Within GGA-PBEsol, the (001) surface of NbVB (I4/mmm) (13.0 Å film) is found to have a density of electronic states g(E) within roughly 0.2 eV on either side of the Fermi level of 0.768 states/eV per atom. Within SOGGA, the (101) surface of CsCuF3 (P4/mbm) (11.7 Å film) is found to have a density of electronic states g(E) within roughly 0.2 eV on either side of the Fermi level of 0.270 states/eV per atom, a degree of spin polarisation around E$_F$ of 1.72 % and a largest single-site spin moment (m$_{max}$) of 0.458 μB. The (10-10) surface of Rh5Co (P-3m1) (4.6 Å film) was studied in HSE, where its density of electronic states g(E) within roughly 0.2 eV on either side of the Fermi level equals 0.487 states/eV per atom, its degree of spin polarisation around E$_F$ equals -46.88 % and its largest single-site spin moment (m$_{max}$) equals 2.377 μB. A freestanding sheet of Sn1 Te2 (R$\bar{3}$m) (1 layer) was studied in LDA, where its density of electronic states g(E) within roughly 0.2 eV on either side of the Fermi level equals 0.587 states/eV per atom. Al1 Mg1 Pd1 Pt1(110) (F$\bar{4}$3m) (8.7 Å film) was studied in optB88-vdW, where its density of electronic states g(E) within roughly 0.2 eV on either side of the Fermi level equals 0.358 states/eV per atom. Within GGA-PBEsol, Rh5 Sn1(010) (Cmmm) (11.6 Å film) is found to have a density of electronic states g(E) within roughly 0.2 eV on either side of the Fermi level of 1.303 states/eV per atom. Ir2 Mg2 Si1(100) (P4/mbm) (9.1 Å film) was studied in HSE (remark: doubtful), where its density of electronic states g(E) within roughly 0.2 eV on either side of the Fermi level equals 0.379 states/eV per atom. The (010) surface of TiNb2Mo3 (Amm2) (6.8 Å film) was studied in r²SCAN, where its density of electronic states g(E) within roughly 0.2 eV on either side of the Fermi level equals 1.223 states/eV per atom. Within r²SCAN, the (100) surface of YZrBi (P4/nmm) (8.6 Å film) is found to have a density of electronic states g(E) within roughly 0.2 eV on either side of the Fermi level of 0.938 states/eV per atom. S3 Se1 Sn1 Ti1 (Cm) was studied in rVV10, where its density of electronic states g(E) within roughly 0.2 eV on either side of the Fermi level equals 0.337 states/eV per atom. Within r²SCAN, Co1 Cu1 In1 Sc1(110) (F$\bar{4}$3m) (6.6 Å film) is found to have a density of electronic states g(E) within roughly 0.2 eV on either side of the Fermi level of 0.425 states/eV per atom, a degree of spin polarisation around E$_F$ of -5.82 % and a largest single-site spin moment (m$_{max}$) of 1.491 μB. Within GGA-PBEsol, the (101) surface of Ta4MnSi (P4/mcc) (5.8 Å film) is found to have a density of electronic states g(E) within roughly 0.2 eV on either side of the Fermi level of 1.082 states/eV per atom. Within r2SCAN+SOC, the (100) surface of Y3CTe (Cmcm) (7.6 Å film) (remark: doubtful: the average over energy may be far from the value at the Fermi level itself, and can even change the other way) is found to have a density of electronic states g(E) within roughly 0.2 eV on either side of the Fermi level of 0.492 states/eV per atom. Au4 Rh1 Y5 (P4/mmm) was studied in r2SCAN+D3(BJ)+SOC, where its density of electronic states g(E) within roughly 0.2 eV on either side of the Fermi level equals 0.551 states/eV per atom. As2 Ni8 Sn1(001) (P$\bar{1}$) (12.0 Å film) was studied in HSE, where its density of electronic states g(E) within roughly 0.2 eV on either side of the Fermi level equals 0.442 states/eV per atom. Ga4N3P (R3m) was studied in BEEF-vdW, where its density of electronic states g(E) within roughly 0.2 eV on either side of the Fermi level equals 0.056 states/eV per atom.